DFT results

| crystal | case | method | result |
|---|---|---|---|
| first transition state in the aqueous cleavage of the Si-H bond of Si(SiH3)F2-H (a cluster model of silicon) by NH2O⁻ | 3 further explicit waters, etchant at 1 mol/L, associative path; at this point: Si-O forms and H transfer | ωB97M-V/SMD//B3LYP-D4 | Wiberg bond order between the central Si and the leaving H 0.85; IAO charge on the central Si atom 1.32 e; intrinsic atomic orbital (IAO) charge of the departing hydrogen -0.21 e; WBI(Si–O, forming) 0.10 |
| the first intermediate in the aqueous cleavage of the Si-H bond of Si(CH3)3-H (a cluster model of hydrogen-rich SiC or SiCO) by OH⁻ | 3 further explicit waters, etchant at 1 mol/L, associative path; at this point: adduct | ωB97M-V/SMD//B3LYP-D4 | Wiberg bond order between the central Si and the leaving H 0.63; IAO charge on the central Si atom 1.29 e; intrinsic atomic orbital (IAO) charge of the departing hydrogen -0.35 e; Wiberg bond index (WBI) for the new Si-O bond 0.36 |
| second transition state in the aqueous cleavage of the Si-H bond of Si(SiH3)F2-H (a cluster model of silicon) by HF with H3O⁺ | 3 further explicit waters, etchant at 1 mol/L, its parts already together, associative path; at this point: Si-H breaks and H transfer | ωB97M-V/SMD//B3LYP-D4 | Wiberg bond order between the central Si and the leaving H 0.38; IAO charge on the central Si atom 1.51 e; intrinsic atomic orbital (IAO) charge of the departing hydrogen -0.27 e |
| first transition state in the aqueous oxidation of the Si-H bond of Si(SiH3)3-H (a cluster model of silicon) by H2O2 | 4 further explicit waters, etchant at 1 mol/L, multistep oxidation; at this point: Si-O forms and H transfer | ωB97M-V/SMD//B3LYP-D4 | Wiberg bond order between the central Si and the leaving H 0.88; IAO charge on the central Si atom 0.29 e; intrinsic atomic orbital (IAO) charge of the departing hydrogen -0.15 e; WBI(Si–O, forming) 0.29 |